First-principles data

| Crystal | Symmetry | Theory | ρ_calc [g/cm³] | Decomposition energy (negative if stable) [meV per atom] | Cohesive energy of the solid [eV atom⁻¹] |
|---|---|---|---|---|---|
| HfZr2N4 | Pnma | r²SCAN | 8.06 | 12 | 7.09 |